Simulation summary

Compound, Space group, System, expt., Functional, Remark, Defect formation enthalpy ΔH_f [eV]
LiInRh4O8, "F-43m, No. 216", "neutral H(i), 28-atom supercell, elemental reference states", -, DFT (r2SCAN), -, 1.14
TiRuAl5, P4/mmm, "neutral Ru-on-Al antisite (11-fold site), 28-atom cell, from the pure elements", -, hybrid DFT (HSE06), doubtful: it includes the strain energy of another functional's geometry, 0.60
fcc rhodium, -, "neutral V(Rh), 27-atom supercell, elemental reference states", Rh (Fm-3m): vacancy formation energy = 1.71 eV, DFT (PBEsol), -, 2.38
TiPtTe4, "P-3m1, No. 164", "neutral V(Ti), 24-atom supercell, elemental reference states", -, PET-OMAD-S (machine-learned potential), doubtful: it includes the strain energy of another functional's geometry, 3.24
Ca2Pt3InAl4, "P-4m2, No. 115", "neutral In(i), 30-atom supercell, elemental reference states", -, r²SCAN+SOC, doubtful: it includes the strain energy of another functional's geometry, 1.44
W9NiSi6, "C2, No. 5", "neutral V(Si) (next to 2 Si and 8 W), 32-atom supercell, elemental reference states", -, DFT (r2SCAN), -, 1.62
TaRhZn2, "P4mm, No. 99", "neutral V(Ta), 32-atom supercell, elemental reference states", -, r²SCAN+D3(BJ), -, 2.33
Ti3Ir2Pd, "P4/mmm, No. 123", "neutral V(Ir), 24-atom supercell, elemental reference states", -, PET-OMAD-S (machine-learned potential), -, 2.81
Ta2W3, "R-3m, No. 166", "neutral V(W) (next to 4 Ta and 4 W), in the tantalum-rich limit, using a cell of 35 atoms", -, vdW-DF3-opt1, doubtful: it includes the strain energy of another functional's geometry, 4.12
CaSnN2, "I-42d, No. 122", "neutral V(N), 32-atom supercell, elemental reference states", -, DFT (r2SCAN), -, 1.96
Hf2Zr2Al3, "Cmmm, No. 65", "neutral V(Zr), 28-atom supercell, elemental reference states", -, DFT (PBEsol), -, 3.93
SrIr2In2, P4/nmm, "neutral Ir vacancy (4-fold site), 30-atom cell, from the pure elements", -, DFT (PBEsol), -, -0.24
Li5AlS4, "P21/m, No. 11", "neutral V(S) (site 2 of 3), 40-atom supercell, elemental reference states", -, DFT (PBEsol), -, 3.74
Hf5Ti2C7, "P-1, No. 2", "neutral C(i), 42-atom supercell, elemental reference states", -, hybrid DFT (HSE06), doubtful: it includes the strain energy of another functional's geometry, 2.43
L21 ScAu2Al, -, "neutral Al(Sc), 32-atom supercell, elemental reference states", -, DFT (r2SCAN), -, 2.02
InGa3Al2P6, "C222, No. 21", "neutral Al(Ga) (site 1 of 2), 24-atom supercell, elemental reference states", -, r²SCAN+D3(BJ), -, -0.44
Ti3TaN, "Pm-3m, No. 221", "neutral V(Ta), 40-atom supercell, elemental reference states", -, GAM, doubtful: it includes the strain energy of another functional's geometry, 3.37
SnGe3Te4, "R3m, No. 160", "neutral Te(Ge), 32-atom supercell, elemental reference states", -, DFT (PBEsol), doubtful, 0.79
MgY2Al, P4/mmm, "neutral Y-on-Al antisite, 32-atom cell, from the pure elements", -, DFT (r2SCAN), -, 1.86
KCdBiCl6, "P312, No. 149", "neutral F(i), 27-atom supercell, elemental reference states", -, r²SCAN+D3(BJ), -, -0.93
CoPd2Ni9, P4/mmm, "neutral Ni vacancy (site 2 of 4), 48-atom cell, from the pure elements", -, BEEF-vdW, doubtful: it includes the strain energy of another functional's geometry, 0.85
In6AlAs5Sb2, P1, "neutral In interstitial, 28-atom cell, from the pure elements", -, PBEsol+D3, doubtful: it includes the strain energy of another functional's geometry, 2.20
Mo5RuIrAl, Pmm2, "neutral Ru-on-Ir antisite, 32-atom cell, from the pure elements", -, MACE-MPA-0 (machine-learned potential), -, 0.49
Sc6S5, "C2/m, No. 12", "neutral S(i), in the sulfur-rich limit, using a cell of 33 atoms", -, DFT-LDA, doubtful: it includes the strain energy of another functional's geometry, -4.40
LaRh2GaGe, "I4mm, No. 107", "neutral Ge(Rh), 25-atom supercell, elemental reference states", -, DFT (PBEsol), -, 1.59
GeSi4O10, "F222, No. 22", "neutral Ge(Si), 30-atom supercell, elemental reference states", -, DFT (r2SCAN), -, 3.94
Ti3InO, "Cmcm, No. 63", "neutral V(Ti) (15-fold site), 30-atom supercell, elemental reference states", -, hybrid DFT (HSE06), doubtful: it includes the strain energy of another functional's geometry, 1.95
Sc3PtGa2Al3, "P-62m, No. 189", "neutral Sc(Al), 27-atom supercell, elemental reference states", -, DFT (r2SCAN), -, 1.15
WMoSe3Te, "P-6m2, No. 187", "neutral V(Se) (site 1 of 3), 48-atom supercell, elemental reference states", -, r²SCAN+rVV10, -, 3.45
Zn2SiGeP4, "I-4, No. 82", "neutral P(Zn) (site 1 of 2), 40-atom supercell, elemental reference states", -, DFT (r2SCAN), -, 3.89
Cu11Sb3, "Pm, No. 6", "neutral V(Cu) (site 4 of 11), in the copper-rich limit, using a cell of 28 atoms", -, DFT (r2SCAN), -, 0.29
In8Se7S, P3m1, "neutral Se vacancy (site 2 of 7), 48-atom cell, from the pure elements", -, SevenNet-l3i5+D3(BJ) (machine-learned potential), -, 2.00